## LaNa$_2$SbTe$_3$S (No. 6)
PET-OMAD-S (machine-learned potential) results
B$_0$: 26 GPa

## BaPdGeSi₂ (No. 107)
r2SCAN+rVV10 results
DOS within ~0.2 eV of E$_F$: 0.344 states/eV per atom

## NiPd$_2$Co$_7$ (No. 156)
EAM (force field) results
B$_0$: 175 GPa

## IrKS$_2$ (11-20) surface (No. 166), d$_{slab}$ = 5.6 Å
DFT-r2SCAN results
vacuum work function: 3.5 eV

## ScCeSb (No. 139)
DFT-PBEsol results
DOS within ~0.2 eV of E$_F$: 3.729 states/eV per atom
spin polarisation in the vicinity of the Fermi level: 61.46 %
max. atomic spin moment m$_s$: 0.925 μB

## AlNiPtMg (No. 216), neutral Pt vacancy (VPt), 32-atom supercell
DFT-r2SCAN results
DOS within ~0.4 eV of E$_F$: 0.429 states/eV per atom

## AcHO$_2$ (100) surface (No. 11), d$_{slab}$ = 13.0 Å
DFT-PBEsol results
ionization potential: 4.5 eV

## Fe$_3$Mn (No. 123), Cr incorporated on the Mn sublattice (CrMn), x_Cr = 25%
DFT-PBEsol results
remark: doubtful
cell parameter a: 2.775 Å
cell parameter along the c axis: 5.621 Å
⟨d$_{NN}$⟩ (dopant site, 8-fold coordination): 2.414 Å
change in cell volume per atom: 0.622 %

## InPd$_2$F$_8$ (No. 12)
DFT-r2SCAN results
cell parameter a: 9.039 Å
lattice parameter b: 6.858 Å
cell parameter along the c axis: 4.909 Å

## lithium niobite (11-20) surface (No. 160), d$_{slab}$ = 10.1 Å
DFT-PBEsol results
surface energy per unit area: 2.5 J/m²

## CuSrO$_2$ (No. 63), Zr incorporated on the Cu sublattice (ZrCu), substituted fraction x = 1/8
DFT-r2SCAN results
DOS within ~0.4 eV of E$_F$: 0.290 states/eV per atom

## PbSn5S6 (C2/m)
DFT-PBEsol results
avg. distance from S to its 6 NNs: 2.884 Å